the aqueous equilibrium [TaO(OH)3(H2O)2] + C5H9NO4 ⇌ [Ta(C5H8NO4)(OH)4(H2O)] + H2O (ligand, in any protonation state: L-glutamate) was studied in LC-ωPBE-D3(BJ)/SMD//B3LYP-D4 with no outer waters (remark: not checked against measurements, and ωB97M-V/SMD's mean absolute error on binding constants is 9.3 log units), where its logarithmic equilibrium constant log K at 25 °C equals 4.3.

the aqueous equilibrium [Hf(HPO4)(H2O)6]²⁺ + H3PO4 ⇌ [Hf(H2PO4)2(H2O)6]²⁺ (ligand, in any protonation state: phosphate) was studied in r2SCAN-D4/SMD//B3LYP-D4 with no outer waters (remark: not checked against measurements, and ωB97M-V/SMD's mean absolute error on binding constants is 9.3 log units), where its logarithmic equilibrium constant log K at 25 °C equals 7.1.

the reaction of [B(H3SiO4)(OH)2] with H4SiO4 in water to give [B(H3SiO4)2(OH)] and H2O (ligand, in any protonation state: silicate) was studied in PBE0-D3(BJ)/SMD//B3LYP-D4 with no outer waters (remark: not checked against measurements, and ωB97M-V/SMD's mean absolute error on binding constants is 9.3 log units), where its logarithmic equilibrium constant log K at 25 °C equals -2.0.

Within r2SCAN-D4/SMD//B3LYP-D4 with no outer waters, the reaction of [RuO(OH)4] with C2H4O2 in water to give [RuO2(C2H3O2)(OH)(H2O)] and H2O (ligand, in any protonation state: acetate) (remark: not checked against measurements, and ωB97M-V/SMD's mean absolute error on binding constants is 9.3 log units) is found to have a logarithmic equilibrium constant log K at 25 °C of -3.0.

Within r2SCAN-D4/SMD//B3LYP-D4 with no outer waters, [TiO(OH)4]²⁻(aq) + C6H5NO2(aq) ⇌ [TiO(C6H4NO2)(OH)3]²⁻(aq) + H2O (ligand, in any protonation state: picolinate) (remark: not checked against measurements, and ωB97M-V/SMD's mean absolute error on binding constants is 9.3 log units) is found to have a logarithmic equilibrium constant log K at 25 °C of 8.1.

the complexation of aqueous Zr(OH)4(H2O)2 by C6H9NO6 to form Zr(C6H6NO6)(OH)(H2O)3 plus 2 H2O (ligand, in any protonation state: nitrilotriacetate) was studied in r2SCAN-D4/SMD//B3LYP-D4 with 12 explicit outer waters (remark: not checked against measurements, and ωB97M-V/SMD's mean absolute error on binding constants is 2.5 log units; a structure keeps a stray imaginary mode), where its logarithmic equilibrium constant log K at 25 °C equals 18.4.

the complexation of aqueous Zr(OH)4(H2O)2 by C7H5NO4 to form Zr(C7H3NO4)(OH)2(H2O)2 plus 2 H2O (ligand, in any protonation state: dipicolinate) was studied in r2SCAN-D4/SMD//B3LYP-D4 with 12 explicit outer waters (remark: not checked against measurements, and ωB97M-V/SMD's mean absolute error on binding constants is 2.5 log units), where its logarithmic equilibrium constant log K at 25 °C equals 16.7.

the aqueous equilibrium [VO(C2HO4)(OH)(H2O)2]⁺ + C2H2O4 ⇌ [VO(C2HO4)(C2H2O4)(OH)(H2O)2]⁺ (ligand, in any protonation state: oxalate) was studied in ωB97M-V/C-PCM//B3LYP-D4 with no outer waters (remark: not checked against measurements, and ωB97M-V/SMD's mean absolute error on binding constants is 9.3 log units), where its logarithmic equilibrium constant log K at 25 °C equals -4.1.

Within r2SCAN-D4/SMD//B3LYP-D4 with 12 explicit outer waters, the reaction of [TeO(OH)2(H2O)2] with C4H6O6 in water to give [Te(C4H4O6)(OH)2(H2O)2] and H2O (ligand, in any protonation state: L-tartrate) (remark: not checked against measurements, and ωB97M-V/SMD's mean absolute error on binding constants is 2.5 log units) is found to have a logarithmic equilibrium constant log K at 25 °C of 3.1.

Within r2SCAN-D4/SMD//B3LYP-D4 with no outer waters, the aqueous complexation of [Zr(OH)2(H2O)6]²⁺ by C6H5NO2 yielding [Zr(C6H4NO2)(OH)(H2O)5]²⁺ + 2 H2O (ligand, in any protonation state: picolinate) (remark: not checked against measurements, and ωB97M-V/SMD's mean absolute error on binding constants is 9.3 log units) is found to have a logarithmic equilibrium constant log K at 25 °C of 4.3.

Within PBE0-D3(BJ)/SMD//B3LYP-D4 with 12 explicit outer waters, the reaction of [TaO(C3H2O4)(OH)2(H2O)]⁻ with C3H4O4 in water to give [Ta(C3H2O4)(C3H3O4)(OH)3]⁻ and H2O (ligand, in any protonation state: malonate) (remark: not checked against measurements, and ωB97M-V/SMD's mean absolute error on binding constants is 2.5 log units) is found to have a logarithmic equilibrium constant log K at 25 °C of 2.7.

the aqueous complexation of [Zr(OH)2(H2O)6]²⁺ by C3H4O4 yielding [Zr(C3H3O4)(OH)(H2O)4]²⁺ + 3 H2O (ligand, in any protonation state: malonate) was studied in PBE0-D3(BJ)/SMD//B3LYP-D4 with 12 explicit outer waters (remark: not checked against measurements, and ωB97M-V/SMD's mean absolute error on binding constants is 2.5 log units), where its logarithmic equilibrium constant log K at 25 °C equals 7.1.

the complexation of aqueous Zr(OH)4(H2O)2 by C6H15NO3 to form Zr(C6H12NO3)(OH)(H2O) plus 4 H2O (ligand, in any protonation state: triethanolamine) was studied in ωB97M-V/SMD//B3LYP-D4 with 12 explicit outer waters (remark: not checked against measurements, and ωB97M-V/SMD's mean absolute error on binding constants is 2.5 log units), where its logarithmic equilibrium constant log K at 25 °C equals 4.3 and its standard Gibbs energy of reaction (ΔrG°) at 25 °C equals -24.4 kJ/mol.

Within PBE0-D3(BJ)/SMD//B3LYP-D4 with 12 explicit outer waters, the aqueous equilibrium [Mo(OH)4(H2O)2] + C2H5NO2 ⇌ [Mo(C2H4NO2)(OH)3(H2O)] + 2 H2O (ligand, in any protonation state: glycinate) (remark: not checked against measurements, and ωB97M-V/SMD's mean absolute error on binding constants is 2.5 log units) is found to have a logarithmic equilibrium constant log K at 25 °C of 5.1.

the reaction of [ReO3(OH)(H2O)] with C6H8O7 in water to give [ReO2(C6H6O7)(OH)(H2O)] and H2O (ligand, in any protonation state: citrate) was studied in LC-ωPBE-D3(BJ)/SMD//B3LYP-D4 with no outer waters (remark: not checked against measurements, and ωB97M-V/SMD's mean absolute error on binding constants is 9.3 log units), where its logarithmic equilibrium constant log K at 25 °C equals -1.7.

Within PBE0-D3(BJ)/SMD//B3LYP-D4 with 12 explicit outer waters, the association of [WO3(OH)]⁻ with C3H6O3 in aqueous solution, yielding [WO2(C3H4O3)(OH)(H2O)]⁻ (ligand, in any protonation state: L-lactate) (remark: not checked against measurements, and ωB97M-V/SMD's mean absolute error on binding constants is 2.5 log units) is found to have a logarithmic equilibrium constant log K at 25 °C of 6.5.

Within ωB97M-V/SMD//B3LYP-D4 with 12 explicit outer waters, the reaction of [TaO(C2H4NO2)(OH)3]⁻ with C2H5NO2 in water to give [TaO(C2H4NO2)2(OH)2]⁻ and H2O (ligand, in any protonation state: glycinate) (remark: not checked against measurements, and ωB97M-V/SMD's mean absolute error on binding constants is 2.5 log units) is found to have a logarithmic equilibrium constant log K at 25 °C of 1.8 and a standard Gibbs energy of reaction (ΔrG°) at 25 °C of -10.1 kJ/mol.

Within PBE0-D3(BJ)/SMD//B3LYP-D4 with no outer waters, the reaction of [MoO(OH)3(H2O)] with C2H5NO2 in water to give [MoO(C2H4NO2)(OH)2(H2O)] and H2O (ligand, in any protonation state: glycinate) (remark: not checked against measurements, and ωB97M-V/SMD's mean absolute error on binding constants is 9.3 log units) is found to have a logarithmic equilibrium constant log K at 25 °C of 3.0.

the aqueous reaction [Ge(C3H2O4)(OH)3(H2O)]⁻ + C3H4O4 → [Ge(C3H2O4)2(OH)(H2O)]⁻ + 2 H2O (ligand, in any protonation state: malonate) was studied in LC-ωPBE-D3(BJ)/SMD//B3LYP-D4 with no outer waters (remark: not checked against measurements, and ωB97M-V/SMD's mean absolute error on binding constants is 9.3 log units), where its logarithmic equilibrium constant log K at 25 °C equals 7.0.

the aqueous equilibrium [Mo(OH)4(H2O)2] + C6H8O7 ⇌ [Mo(C6H6O7)(OH)2(H2O)] + 3 H2O (ligand, in any protonation state: citrate) was studied in LC-ωPBE-D3(BJ)/SMD//B3LYP-D4 with no outer waters (remark: not checked against measurements, and ωB97M-V/SMD's mean absolute error on binding constants is 9.3 log units), where its logarithmic equilibrium constant log K at 25 °C equals 14.3.

the aqueous equilibrium [SiO2(OH)2]²⁻ + C6H6O3 ⇌ [SiO2(C6H5O3)(OH)]²⁻ + H2O (ligand, in any protonation state: maltolate) was studied in r2SCAN-D4/SMD//B3LYP-D4 with no outer waters (remark: not checked against measurements, and ωB97M-V/SMD's mean absolute error on binding constants is 9.3 log units), where its logarithmic equilibrium constant log K at 25 °C equals -2.0.

the association of [MoO(OH)4]⁻ with HF in aqueous solution, yielding [MoOF(OH)3(H2O)]⁻ was studied in ωB97M-V/SMD//B3LYP-D4 with 12 explicit outer waters (remark: not checked against measurements, and ωB97M-V/SMD's mean absolute error on binding constants is 2.5 log units), where its logarithmic equilibrium constant log K at 25 °C equals 4.5 and its standard Gibbs energy of reaction (ΔrG°) at 25 °C equals -25.6 kJ/mol.

the aqueous equilibrium [RuO(OH)4] + C3H4O4 ⇌ [RuO2(C3H3O4)(OH)(H2O)] + H2O (ligand, in any protonation state: malonate) was studied in PBE0-D3(BJ)/SMD//B3LYP-D4 with no outer waters (remark: not checked against measurements, and ωB97M-V/SMD's mean absolute error on binding constants is 9.3 log units), where its logarithmic equilibrium constant log K at 25 °C equals -0.4.

Within LC-ωPBE-D3(BJ)/SMD//B3LYP-D4 with no outer waters, the aqueous equilibrium [Hf(OH)2(H2O)6]²⁺ + C4H6O5 ⇌ [Hf(C4H4O5)(H2O)5]²⁺ + 3 H2O (ligand, in any protonation state: L-malate) (remark: not checked against measurements, and ωB97M-V/SMD's mean absolute error on binding constants is 9.3 log units) is found to have a logarithmic equilibrium constant log K at 25 °C of 9.6.